Calculated properties

Calculations on an O atom (bonded to 1 In, 2 Ga and 1 Zn; to 1 In and 2 Ga without the defect; 2.71 Å from the defect) at an O vacancy holding one H (charge -1; as H on metal; the missing O was bonded to 2 In and 2 Zn; nearest metals Zn at 1.6 Å, Zn at 2.2 Å, In at 2.3 Å, In at 2.6 Å and Zn at 3.1 Å) in amorphous InGaZnO4 with HSE06 on r2SCAN geometries (remark: such values missed their lab check; a learned potential made the glass; it may ionize in a larger cell; metals trap two of the electrons, and in HSE06 such forms are almost never as stable as charge +1; includes a lasting rearrangement of the glass) yield an oxygen-17 quadrupolar coupling C_Q of 3.74 MHz.

Calculations on a N interstitial (N(i)) in monoclinic gallium oxide (net spin moment: 1 μB for charge +4, 0 μB for charge +3) with HSE06 hybrid DFT (remark: the same atoms are lower as another defect; such barriers missed their lab check, and real ones can be far lower) yield a classical electron trapping barrier from configuration-coordinate potential energy curves, defect charge +4 before capture of 0.51 eV.

Calculations on the polar Pca2₁ phase of HfO2 with 6.25 cat.% In and compensating vacancies on 1.56% of O sites (unstressed, one Hf30In2O63 SQS, uniform polarization inversion, polar → tetragonal → reversed polar) with r2SCAN+rVV10 (remark: not checked against measurements) yield a ferroelectric switching energy barrier of 65.5 meV per formula unit, a ΔE(reversed − initial), same dopant site occupancy of -1.6 meV per formula unit and a P_s = ΔP/2 along the c axis of 50.0 μC cm⁻².

Calculations on the reaction of Al(CH3)* with H* forming Al* and CH4* on Al/Ni-terminated NiAl(110) with optB88-vdW//rev-vdW-DF2 (remark: the same calculation in rev-vdW-DF2 missed its lab check) yield an E_TS − E_IS, with the reactants adsorbed separately as the initial state of 1.87 eV.

Calculations on an isolated pair of neutral Ne and Tl atoms (lowest electronic state found, spin-unrestricted) with scalar-relativistic Hartree-Fock (remark: unlike r2SCAN's) yield a net number of unpaired electrons at 0.7 Å of 3 and a net number of unpaired electrons at 0.8 Å of 3.

Calculations on the gas-phase reaction MoCpEt(CO)3 + SiH4 → MoCpH(CO)3 + SiH3Et with transition-state theory on PBE0-D3(BJ) (remark: not checked against measurements; oxidative addition wasn't searched) yield a base-10 logarithm of the per-molecule reaction rate in s⁻¹ at 200 °C and p(co-reactant) = 100 Pa of -25.9, a base-10 logarithm of the per-molecule reaction rate in s⁻¹ at 300 °C and p(co-reactant) = 100 Pa of -20.9 and a base-10 logarithm of the per-molecule reaction rate in s⁻¹ at 400 °C and p(co-reactant) = 100 Pa of -17.4.

With r2SCAN meta-GGA, we obtain for ZnO (zinc oxide) (#186) (hexagonal wurtzite, shear plane (10-10), shear direction [0001], cell otherwise free to deform) a shear-induced dilatation at 1.4% shear strain of 0.0 %, a shear-induced dilatation at 3.5% shear strain of -0.1 %, a shear-induced dilatation at 7% shear strain of -0.2 %, a shear-induced dilatation at 10.5% shear strain of -0.5 %, a shear-induced dilatation at 14% shear strain of -0.9 % and a shear-induced dilatation at 17.5% shear strain of -1.4 %.

With PW6B95-D3(BJ)//ωB97X-D3(BJ), we obtain for Cl + Zn(C2H5)2 → HCl + Zn(C2H4)(C2H5) (abstraction, gas phase) a ΔH_rxn at 298 K of -47.0 kJ mol⁻¹.

With HSE06 on r2SCAN geometries, we obtain for boron-doped R3m InGaZnO4 with a dopant concentration of 3.1×10²¹ cm⁻³ (25% of the indium sites) (Ga/Zn layer-ordered crystal, periodic neutral dopants on C_s sites, pristine r2SCAN cell, no SOC) (remark: not checked against measurements; the host is distorted throughout the cell) a number of mobile carriers per dopant in the bands of the host of 0.00.

With r2SCAN+rVV10, we obtain for the reaction P-O + H2O → P-OH + H-O of one molecule with one P-O bond in phosphosilicate glass with one P to eight Si (modelled as Si32P4O74) (at one 1.56 Å bond picked for a low transition state, with the attacked P bonded to 4 O, and the leaving O to 1 P and 1 Si at an angle of 153° to the bond) (remark: the glass is a bond-switching model) a ZPE(pre-reaction complex) − ZPE(free molecule) − ZPE(empty glass) of 0.11 eV and a ZPE-corrected minus uncorrected reaction energy (both measured from the free gas and the empty glass) of 0.11 eV.

Calculations on TiO2 (rutile phase, 8-f.u. supercell, 2 Ti replaced with Zr) (single quasi-random cell, stress σ = 0, SG P1, a ≤ b (ideal rutile axes)) with r2SCAN+rVV10 (remark: not checked against measurements; the cell is polar, so this may be a frozen ferroelectric's response; undoped rutile TiO2 comes out much too soft; includes local shifts around the defects) yield a point-charge polarization with formal ionic charges of 9.7 μC cm⁻².

Calculations on HCl(ads) on clean Ta(110) (coverage 0.81 per nm², reacted: split into Cl (on Ta) and H (on Ta), 1 Cl-H bond opened) with r2SCAN+rVV10 (remark: this method missed its lab check; other products may be lower) yield a reaction energy for chemisorption from the gas, with reaction at the surface (negative = exothermic) of -3.97 eV.

Calculations on the reaction Hf* + Htfac(g) → Hf(tfac)* + H* (on O) (tfac = trifluoroacetylacetonate) at a top Hf atom (originally bonded to 6 O) on HfO2(-111) (monoclinic phase, bare surface) (cell area 1.31 nm²) with ωB97M-V//r2SCAN+rVV10 (remark: not checked against measurements) yield a ligand-uptake reaction energy of -3.19 eV.

Calculations on the splitting of CH2FCF2⁺ in vacuum into neutral CF2 and the CH2F cation (parent molecule: 1,1,2-trifluoroethyl radical) with ωB97M-V//ωB97X-D3(BJ) (remark: not checked against measurements) yield a ΔE of dissociation at 0 K of 3.09 eV.

Calculations on the gas-phase reaction NbCl5(thf) → NbCl5 + THF (thf: tetrahydrofuran) with a collision-limit estimate on ωB97M-V//PBE0-D3(BJ) (remark: not checked against measurements) yield a log10 of an upper bound on the high-pressure rate constant in s⁻¹ at 200 °C of 8.3, a log10 of an upper bound on the high-pressure rate constant in s⁻¹ at 300 °C of 10.1 and a log10 of an upper bound on the high-pressure rate constant in s⁻¹ at 400 °C of 11.3.

With HSE06 on r2SCAN+rVV10 geometries, we obtain for antipolar orthorhombic (Pbca) ZrO2 with Gd on 3.12% of the cation sites, Sc on 3.12% of the cation sites and compensating vacancies on 1.56% of the O sites (stress-free, one quasi-random Zr30GdScO63 cell) (remark: not checked against measurements) an energy above the polar orthorhombic phase (Pca2_1) of -3.4 meV per formula unit.

Calculations on ZrO2 (Pca2₁) doped with Ti at 6.25% of the cation sublattice (Zr30Ti2O64 SQS supercell, one configuration, matched to the polar phase's (001) plane at -2% biaxial strain, own lowest-energy orientation) with r2SCAN+rVV10 (remark: not checked against measurements) yield an energy difference from the polar Pca2_1 film, E − E_film(Pca2_1) of -18.8 meV per formula unit.

Calculations on the reaction GaCH3(g) + H* → GaH(CH3)* (insertion in a surface bond) at a surface Si atom on H-covered Si(110) (1.25 nm² cell) with HSE06-D3(BJ)//r2SCAN+rVV10 (remark: its k-points omit Γ, so the gap may be too wide) yield a calculated E_LUMO − E_HOMO of the thin slab before the step (surface states counted) of 2.51 eV, a highest occupied level of the slab relative to the vacuum level before the reaction of -5.53 eV, a slab ε_LUMO referenced to the vacuum level (before reaction) of -3.02 eV, a calculated thin-slab band gap with surface states for the activated complex of 1.98 eV and a calculated thin-slab E_g including surface states in the adsorbed-product state of 2.44 eV.

Calculations on a Ga atom (bonded to 4 O; 3.44 Å from the defect) at an O vacancy holding one H (charge -1; as H on metal; the missing O was bonded to 2 In and 1 Ga; nearest metals In at 1.4 Å, In at 1.9 Å, Ga at 2.2 Å, In at 3.4 Å and In at 3.4 Å) in amorphous indium gallium oxide with an atomic In:Ga ratio of 2:1 with r2SCAN meta-GGA (remark: not checked against measurements; a learned potential made the glass; metals trap two of the electrons, and in HSE06 such forms are almost never as stable as charge +1; without the cell's charged background, about 0.2 eV higher per unit of positive charge; with the core hole its sign may differ) yield an initial-state Ga 1s binding energy relative to the average for gallium in the defect-free film of -0.17 eV and an initial-state gallium 1s core-electron binding energy minus that of the same atom without the defect of -0.01 eV.

Calculations on the gas-phase reaction GaMe2(GeH3) → GaMe2 + GeH3 with PBE0-D3(BJ) (remark: not checked against measurements) yield a bond dissociation enthalpy (BDE) at 298 K of 275.2 kJ mol⁻¹ and an entropy of reaction at 298 K and 1 bar of 132 J/(mol K).

With rev-vdW-DF2//r2SCAN+rVV10, we obtain for the etch step SF6(g) → 2 F (each on 2 Cu) + SF4 (on 1 Cu), where the SF4 is held only through its F, with no bond from its S to the surface (SF6 breaking its S-F bond) on uncovered Cu(100) surface (cell area 1.01 nm²) (remark: not checked against measurements; a structure isn't fully relaxed) an activation energy from the adsorbed state of 0.15 eV, a transition-state energy vs. reactants at infinite separation of -0.02 eV, an activation energy of the reverse reaction of 2.47 eV and a largest cumulative energy rise between any state and a later one on the reaction pathway of 0.15 eV.

Calculations on the band of the O-H stretch of hydrogen-bonded OH bonded to Si (the lower in wavenumber of 2 such; 7 modes per cell) on α-quartz SiO2(0001) with 9.7 geminal silanols per nm² (simulation cell of 1.4 nm²) with rev-vdW-DF2 (remark: not checked against measurements) yield an infrared intensity per cell for polarization perpendicular to the surface of 41 km/mol.

With r2SCAN + T-matrix and Boltzmann transport, we obtain for a vacancy on Si's site in 4H-SiC (P63mc) (4H polytype, hexagonal (h) Si site, charge +2, no free-carrier scattering, 1e20 defects/cm³) (remark: this method missed its lab check on dopants that give free carriers; the defect's scattering is probably a little low; the change in the bonds probably reaches beyond the atoms calculated; a lower structure may have been missed; this charge state may not be the stable one; sensitive to a small gap between the defect's levels) a mean defect-induced phonon scattering rate at 2 THz of 1.8 ns⁻¹, a mean defect-induced phonon scattering rate at 3 THz of 9.3 ns⁻¹, a mean defect-induced phonon scattering rate at 4 THz of 30 ns⁻¹, a mean defect-induced phonon scattering rate at 6 THz of 150 ns⁻¹, a mean defect-induced phonon scattering rate at 8 THz of 260 ns⁻¹ and a mean defect-induced phonon scattering rate at 12 THz of 160 ns⁻¹.

With r2SCAN-D4/SMD//B3LYP-D4, we obtain for Ge-Ge bond cleavage in GeH(GeH3)F-GeH3 (a cluster model of germanium) by OH⁻ in aqueous solution (3 additional explicit water molecules, 1 M etchant, associative mechanism) (remark: this method missed its lab check; the change with temperature is unreliable; ωB97M-V's barriers for Ge and SiGe are far above those from measured etch rates) a log10 of the pseudo-first-order Eyring rate constant per bond in s⁻¹ at 80 °C and 1 mol/L etchant of 1.4.